DFT results

compound, space group, system, functional, directionally averaged hole effective mass (harmonic mean) [mₑ]
ordered Ge0.25Si0.75O2, "C2/m, no. 12", ε_biax = +1% in the (001) plane, SCAN, 1.276
SiGe, I-4m2, -1.6% biaxial strain in the (001) plane, GLLB-SC, 0.164